DFT results

At the r2SCAN level, ScInAlN<sub>3</sub> [P3m1] (-0.75% uniaxial strain parallel to [11-20]) (remark: doubtful) shows an average electron effective mass of 0.67 m_0.

According to r2SCAN, HfSn2GeO8 [Cmm2] (+1.5% uniaxial strain along [100]) has an average electron effective mass of 0.30 m_0.

According to PBE, HgZnC2O6 [R-3] has an average electron effective mass of 0.72 m_0.

In the lab, unstrained BaTiO3 (P4mm) shows an electron mass of 6.5 m_e. At the PBE level, cubic barium titanate [Pm-3m] (-1% uniaxial strain parallel to [111]) shows an average electron effective mass of 0.59 m_0.

At the PBE level, MgZnO<sub>2</sub> [P-4m2] ((001) biaxial strain, ε = -1.2%) shows an average electron effective mass of 0.26 m_0.

Experimentally, unstrained WO3 (P21/c) has an electron mass of 0.9 m_e (298 K, approximate value). At the WC level, alpha-tungsten trioxide [P4/ncc] ((001) biaxial strain, ε = +1.2%) shows an average electron effective mass of 0.24 m_0.

At the PBEsol level, HZO (HfZrO<sub>4</sub>) [P-4m2] shows an average electron effective mass of 0.85 m_0.

According to WC, CdZnTe<sub>2</sub> [R3m] has an average electron effective mass of 0.05 m_0.

At the LDA level, a two-dimensional crystal of SnPbSSe (biaxially strained in plane by +2.25%) shows an average electron effective mass of 0.14 m_0.

According to rSCAN, YScAlInN4 [Cm] (+1.2% uniaxial strain along [001]) has an average electron effective mass of 0.46 m_0.

According to r2SCAN, Cd<sub>4</sub>SeTe<sub>3</sub> [P3m1] ((0001) biaxial strain, ε = +2%) has an average electron effective mass of 0.10 m_0.

According to PBE, MnGeO<sub>4</sub> [Cmmm] has an average electron effective mass of 0.44 m_0.